DFT results

| Formula | Symmetry | System | Functional | Remark | Result |
|---|---|---|---|---|---|
| reaction between H₂O and Zn(OH)(OIn(OH)₂(H₂O))(H₂O)₂ in water yielding In(OH)₃(H₂O) and Zn(OH)₂(H₂O)₂ | - | undissociated molecules at 1 mol/L in pure water, no explicit solvent | LC-ωPBE-D3(BJ)/SMD//B3LYP-D4 | checked against only a few measurements | reaction Gibbs energy ΔrG at 25 °C 61.2 kJ mol⁻¹ |
| ZrO₂ (polar orthorhombic Pca2₁) doped with Sc on 18.8% of the cation sublattice and charge-balanced by vacancies on 4.69% of O sites | - | stress-free, one quasi-random Zr26Sc6O61 cell, uniform polarization reversal with oxygen crossing the cation planes, through Pbcm | HSE06 on r2SCAN+rVV10 geometries | a more distorted form of the stress-free polar phase is lower | computed energy band gap (at the transition state) 4.58 eV |
| amorphous SiO2 with 4.1 OH per nm² | - | reaction OH* + FC6H4NH2 → C6H5FN* + H2O, 1.45 nm² cell, gas at 10 Pa | transition-state theory on rev-vdW-DF2//r2SCAN+rVV10 | this method missed its lab check on sticking probabilities; one patch of a glass that a learned potential made; the slab has a lower form | Arrhenius activation energy at 250 °C, relative to the adsorbed state 1.49 eV; log10 of the forward rate constant from the adsorbed state (s⁻¹) at 250 °C -1.7; common logarithm of the rate coefficient for the reverse process (per second) at 250 °C 4.3; log10 of the reaction probability at 250 °C -10.6 |
| splitting of surface-bound SiClI₃ into surface-bound SiI₃ and one chlorine adatom on the silicon/titanium-terminated (131) face of C54 TiSi₂ (a-axis shortest, c-axis longest) | - | - | harmonic transition-state theory on optB88-vdW//rev-vdW-DF2 | the same calculation in rev-vdW-DF2 missed its lab check on barriers; it probably has a faster way to split; only an estimate, as no saddle converged; a reactant or product has no intact minimum | log10 of the reverse rate constant in s⁻¹ at 300 °C, per site at unit coverages -2.1 |
| interstitially incorporated Mg in H-containing amorphous SiBCN (8% H) | - | charge +2, Fermi level at mid-gap, mean over cells' lowest sites | r2SCAN+rVV10 on r2SCAN geometries | not checked against measurements; the glass is a bond-switching model; the guest binds to a flaw of the glass in some cells; the glass settled further in some cells | solution energy relative to bulk Mg -0.85 eV; E_sol vs. isolated Mg atom -2.67 eV |
| polar orthorhombic (Pca21) Hf0.5Zr0.5O2 with Ti on 6.25% of the cation sites | - | (111) film at -2% biaxial strain, one quasi-random Hf15Zr15Ti2O64 cell, uniform polarization reversal through the tetragonal structure | LDA | not checked against measurements | polarization switching barrier 46.8 meV per formula unit; energy of the switched state referenced to the as-built state, dopants staying on the same sites -0.1 meV per formula unit; c-axis spontaneous polarization, half the polarization change on switching 61.4 μC/cm2 |
| Ni on Pd's site in free-standing monolayer PdSe2 (pentagonal) | - | - | HSE06 | a hybrid suits the metal reservoir poorly; a lower bound, as the guest's own compounds aren't counted; not checked against measurements | neutral defect formation energy (Se-rich, Ni from fcc Ni) -0.93 eV; neutral defect formation energy (Pd-rich, Ni from fcc Ni) 0.37 eV |
| metathesis reaction TaF₅ + SiH₂I₂ → TaF₄I + SiH₂FI in the gas phase | - | - | transition-state theory with Eckart tunneling on ωB97M-V//ωB97X-D3(BJ) | not checked against measurements | log₁₀ of the second-order rate constant (cm³ molecule⁻¹ s⁻¹) in the infinite-pressure limit at 100 °C -20.9; log₁₀ of the second-order rate constant (cm³ molecule⁻¹ s⁻¹) in the infinite-pressure limit at 200 °C -19.6; log₁₀ of the second-order rate constant (cm³ molecule⁻¹ s⁻¹) in the infinite-pressure limit at 300 °C -18.8; log₁₀ of the second-order rate constant (cm³ molecule⁻¹ s⁻¹) in the infinite-pressure limit at 400 °C -18.1 |
| the gas-phase dissociative electron attachment e⁻ + Si(OMe)(OEt) → Si(OMe) + OEt⁻ | - | - | r2SCAN-D4//ωB97X-D3(BJ) | not checked against measurements | thermodynamic energy threshold E_thr at 0 K 3.00 eV |
| reaction NH₂* + O* → NH* + OH* on the Mo(111) surface | - | - | rev-vdW-DF2 | not checked against measurements | energy change of the surface reaction, each species adsorbed on its own 0.34 eV |
| gaseous RuCl2Br⁺ | - | triplet, cation of: bromodichlororuthenium | ωB97X-D3(BJ) | a ground state's spin is unsure | E_ZPE 0.100 eV |
| CsCl-type RuSi(110) (Ru/Si-terminated) with an atomic C adlayer | - | 0.97 nm² cell | optB88-vdW//rev-vdW-DF2 | not checked against measurements; the surface itself rearranges; lies above a mixture of thinner and denser layers in rev-vdW-DF2 | adsorbate formation energy averaged over the layer, 6.2 nm⁻², with chemical potentials set by CH₄(g) and H₂(g) 2.59 eV; adsorbate formation energy averaged over the layer, 8.2 nm⁻², with chemical potentials set by CH₄(g) and H₂(g) 2.61 eV; adsorbate formation energy averaged over the layer, 10.3 nm⁻², with chemical potentials set by CH₄(g) and H₂(g) 2.63 eV; adsorbate formation energy averaged over the layer, 12.3 nm⁻², with chemical potentials set by CH₄(g) and H₂(g) 2.63 eV |
| m-hafnium dioxide | - | Al substituting for Hf, net spin 2 μB at charge +1 and 1 μB at charge 0 | HSE06 | the same atoms are lower as another defect; the host also self-traps holes; from an extrapolated curve; such barriers missed their lab check, and real ones can be far lower | classical hole trapping barrier from configuration-coordinate potential energy curves, defect charge 0 before capture 0.07 eV; Marcus activation energy for hole capture by the defect in charge state 0 0.08 eV |
| splitting of surface-bound CH₃NH₂ into surface-bound CH₃NH and one hydrogen adatom on the nickel/silicon-terminated (010) face of NiSi (b the shortest axis, c the longest) | - | - | harmonic transition-state theory on RPBE//rev-vdW-DF2 | - | log10 k_fwd (s⁻¹) at 200 °C 6.2; log10 k_fwd (s⁻¹) at 300 °C 7.3; log10 k_fwd (s⁻¹) at 400 °C 8.1; log10 of the reverse rate constant in s⁻¹ at 300 °C, per site at unit coverages 5.5; log10 of the reactive sticking coefficient at 300 °C -3.7 |
| HZO | Pc, no. 7 | Pt substituting for Hf, net spin 0 μB at charge 0 and 1 μB at charge -1 | HISS | the host also self-traps holes; such values missed their lab check | full width at half maximum of the emission band at 0 K for hole capture at charge -1 0.50 eV |
| vapor-phase CH₃OH addition to WO₂Cl₂ producing WO(CH₃O)(OH)Cl₂ | - | - | transition-state theory with Eckart tunneling on PBE0-D3(BJ)//ωB97X-D3(BJ) | not checked against measurements; may be far slower at low pressure | log₁₀ of the second-order rate constant (cm³ molecule⁻¹ s⁻¹) in the infinite-pressure limit at 100 °C -18.6; log₁₀ of the second-order rate constant (cm³ molecule⁻¹ s⁻¹) in the infinite-pressure limit at 200 °C -17.8; log₁₀ of the second-order rate constant (cm³ molecule⁻¹ s⁻¹) in the infinite-pressure limit at 300 °C -17.3; log₁₀ of the second-order rate constant (cm³ molecule⁻¹ s⁻¹) in the infinite-pressure limit at 400 °C -16.8 |
| amorphous In-Ga-Zn oxide (In:Ga:Zn = 5:1:6) | - | Zn atom (bonded to 5 O at 2.00 to 2.24 Å), defect-free, quenched sample 4 | LAK on r2SCAN geometries | such values missed their lab check; a learned potential made the glass | electric quadrupole interaction constant C_Q(⁶⁷Zn) 18.1 MHz |
| bare Pt(111) | - | reaction Ru(tmm)(CO)3 → Ru(tmm)(CO)2* + CO* (Ru(tmm)(CO)3 = tricarbonyl(trimethylenemethane)ruthenium) at a full inhibitor layer of ethanol (bound by EtOH → C2H5O* + ½ H2; 4.2 per nm²), less one molecule per cell,, 1.67 nm² cell | r2SCAN+rVV10 | not checked against measurements; the top may be a constrained point on the way into the layer | transition-state energy relative to the separated reactants 0.12 eV; inhibitor-induced shift in transition-state energy (inhibited minus uninhibited surface, each at its best site) 3.81 eV |
| cation–anion co-doped tetragonal HfO₂ (P42/nmc) with Nb on 6.25% of cation sites and N on 3.12% of anion sites | - | stress-free, one quasi-random Hf30Nb2O62N2 cell | r2SCAN+rVV10 | - | average Bader charge per Nb atom 2.72 e; average Bader charge per Hf atom 2.73 e; average Bader charge per O atom -1.36 e; average Bader charge per N atom -1.57 e |
| a-Al₂O₃ slab with 7.2 surface OH per nm² | - | reaction [C2H2N3]* + Mo(CO)6 → [C2H2N3]Mo(CO)5* + CO at a full inhibitor layer of 1,2,4-triazole (bound by triazole + OH* → C2H2N3* + H2O; 2.7 per nm²), less one molecule per cell,, 1.11 nm² cell | rev-vdW-DF2//r2SCAN+rVV10 | not checked against measurements; one patch of a glass that a learned potential made; the separated products may be too high; the slab has a lower form | ΔE_rxn (separated reactants → separated products) 0.28 eV |
| COOH(ads) → CO(ads) + OH(ads) on RuAl(100) with Al termination | - | - | RPBE//rev-vdW-DF2 | - | forward barrier Ea,fwd, referenced to the adsorbed reactant 0.84 eV |
| gas-phase dissociation AlH(tBu)⁺ → AlH⁺ + tBu | - | - | ωB97M-V//ωB97X-D3(BJ) | not checked against measurements | ΔE_diss(0 K) 3.21 eV |
| zinc-blende silicon carbide | - | Nb substituting for Si, charge +1, no free-carrier scattering, 1e20 defects/cm³ | r2SCAN + T-matrix and Boltzmann transport | this method missed its lab check on dopants that give free carriers; may not be converged in the phonon mesh | lattice thermal conductivity at 300 K with defect scattering from the mass difference only 235 W/(m K) |
| gaseous AsOI2⁻ | - | singlet, anion of: diiodooxoarsenic | ωB97X-D3(BJ) | - | charge on the As atom from Hirshfeld population analysis (HPA) 0.20 e; charge on the O atom from Hirshfeld population analysis (HPA) -0.47 e; q_Hirshfeld per I atom -0.37 e |